{"formula": "SiO2 glass", "case": "reaction Si-O + HBr → Si-Br + H-O of one molecule with one Si-O bond, for one 1.64 Å Si–O bond chosen for its low-energy transition state, attacked Si coordinated by 4 O, leaving O by 2 Si, Si–O–Si angle 128°", "xc": "PBE0-D3(BJ) on r2SCAN+rVV10 geometries", "remark": "the same calculation in r2SCAN+rVV10 missed its lab check on reaction energies; a learned potential made the glass", "reaction energy (from the free gas and the empty glass, negative if favourable) [eV]": -0.08}
{"formula": "InGaZnO4 in the amorphous phase", "case": "Zn atom (bonded to 4 O; 2.34 Å from the defect) at interstitial H (charge +1; as a hydroxyl; nearest metals Zn at 2.3 Å, In at 2.5 Å, Zn at 2.6 Å, Ga at 2.6 Å and Zn at 2.8 Å)", "xc": "LAK on r2SCAN geometries", "remark": "such values missed their lab check; a learned potential made the glass", "quadrupole coupling C_Q of ⁶⁷Zn [MHz]": 31.0}